Calculated properties

formula & space group & functional & remark & result \\
\hline
MgHgS2 & P-4m2 & DFT (PBEsol) & - & directionally averaged hole effective mass (harmonic mean) 0.342 m_0; G$_{Hill}$ 16.66 GPa; aggregate Young's modulus Y (VRH) 45.66 GPa; E − E(R$\bar{3}$m) -34.93 meV/atom; Poisson's ratio (Voigt–Reuss–Hill average) 0.370 \\
ordered Ba$_{0.25}$Sr$_{0.75}$IBr & Pm & DFT (PBEsol) & - & directionally averaged hole effective mass (harmonic mean) 0.795 m_0; G$_{Hill}$ 13.87 GPa; aggregate Young's modulus Y (VRH) 36.23 GPa; highest Γ-point phonon frequency of the simulation cell 132.5 1/cm; energy relative to the composition-weighted average of BaIBr and SrIBr in their Pnma forms 3.321 meV/atom; Poisson's ratio (Voigt–Reuss–Hill average) 0.306 \\
NaRuF₆ & No. 149 & HLE17 & doubtful & directionally averaged hole effective mass (harmonic mean) 6.857 m_0 \\
Sc$_{2}$GeSb$_{2}$Te$_{7}$ & P$\bar{3}$m1 & DFT-LDA & doubtful: the gap is so narrow that the bands may be inverted & directionally averaged hole effective mass (harmonic mean) 0.448 m_0 \\
InGa5Te3Se3 & Cm & DFT-LDA & - & directionally averaged hole effective mass (harmonic mean) 0.337 m_0 \\
ordered AlSiAs$_{0.5}$P$_{0.5}$ & Cm & r²SCAN+D3(BJ) & - & directionally averaged hole effective mass (harmonic mean) 0.279 m_0; energy relative to the composition-weighted average of AlSiP and AlSiAs in their P3m1 forms 1.232 meV/atom \\
BeAuVO$_{4}$ & I$\bar{4}$ & r2SCAN meta-GGA & doubtful & directionally averaged hole effective mass (harmonic mean) 2.280 m_0 \\
PbZn$_{3}$Se$_{3}$Te & Pmm2 & HISS & doubtful & directionally averaged hole effective mass (harmonic mean) 0.353 m_0 \\
LaSbO$_{3}$ & R3m & DFT (PBEsol) & - & directionally averaged hole effective mass (harmonic mean) 1.300 m_0; G$_{Hill}$ 14.03 GPa; aggregate Young's modulus Y (VRH) 38.54 GPa; c$_{11}$ 120.9 GPa; c$_{12}$ 88.61 GPa \\
Cd$_{2}$YSbO$_{6}$ & R3 & vdW-DF3-opt2 & - & directionally averaged hole effective mass (harmonic mean) 2.907 m_0 \\
CdZn$_{2}$Se$_{2}$S & Cc & DFT (PBEsol) & - & directionally averaged hole effective mass (harmonic mean) 0.257 m_0; G$_{Hill}$ 24.66 GPa; aggregate Young's modulus Y (VRH) 65.57 GPa; highest Γ-point phonon frequency of the simulation cell 307.4 1/cm; energy relative to the composition-weighted average of CdZn$_{2}$Se$_{3}$ and CdZn$_{2}$S$_{3}$ in their Cc forms 1.374 meV/atom; Poisson's ratio (Voigt–Reuss–Hill average) 0.329 \\
K2AcSbTe4 & P2/m & mBEEF & - & directionally averaged hole effective mass (harmonic mean) 0.707 m_0 \\
B$_{4}$PAsSb$_{2}$ & R3m & r2SCAN meta-GGA & - & directionally averaged hole effective mass (harmonic mean) 0.222 m_0 \\
Ca6GeO8 & Fm-3m & vdW-DF & doubtful & directionally averaged hole effective mass (harmonic mean) 1.462 m_0 \\
Ba$_{2}$SbAsO$_{6}$ & Fm$\bar{3}$m & DFT (PBEsol) & doubtful & directionally averaged hole effective mass (harmonic mean) 0.572 m_0 \\
YIn2ScO6 & P1 & optB88-vdW & doubtful & directionally averaged hole effective mass (harmonic mean) 3.313 m_0 \\
K2HgSnSSe3 & Cm & v2-sregTM & doubtful & directionally averaged hole effective mass (harmonic mean) 1.190 m_0 \\
MgZnSb$_{2}$O$_{7}$ & C2 & DFT (PBEsol) & doubtful & directionally averaged hole effective mass (harmonic mean) 5.155 m_0 \\
YInSiGeO$_{7}$ & P1 & DFT (PBEsol) & - & directionally averaged hole effective mass (harmonic mean) 1.865 m_0; G$_{Hill}$ 49.79 GPa; aggregate Young's modulus Y (VRH) 132.7 GPa; highest Γ-point phonon frequency of the simulation cell 978.4 1/cm; energy relative to the composition-weighted average of YInGe$_{2}$O$_{7}$ and YInSi$_{2}$O$_{7}$ in their C2 forms 6.020 meV/atom; Poisson's ratio (Voigt–Reuss–Hill average) 0.332 \\
Al2SeSBr2 & P-1 & DFT-LDA & doubtful: it relaxed to a cell whose proportions differ from the given one's by over 8% & directionally averaged hole effective mass (harmonic mean) 0.790 m_0; G$_{Hill}$ 10.28 GPa; aggregate Young's modulus Y (VRH) 25.90 GPa; Poisson's ratio (Voigt–Reuss–Hill average) 0.259 \\
RbCdAs & P4/nmm & LAK & - & directionally averaged hole effective mass (harmonic mean) 0.512 m_0 \\
CaGeSeO$_{6}$ & P312 & SOGGA11 & doubtful & directionally averaged hole effective mass (harmonic mean) 5.203 m_0 \\
Cu$_{4}$HfTe$_{4}$ & I$\bar{4}$2m & r2SCAN meta-GGA & - & directionally averaged hole effective mass (harmonic mean) 0.550 m_0 \\
Sr$_{3}$PCl$_{3}$ & Pm$\bar{3}$m & BEEF-vdW & - & directionally averaged hole effective mass (harmonic mean) 0.478 m_0; G$_{Hill}$ 21.94 GPa; aggregate Young's modulus Y (VRH) 53.80 GPa; c$_{11}$ 77.48 GPa; c$_{12}$ 10.33 GPa \\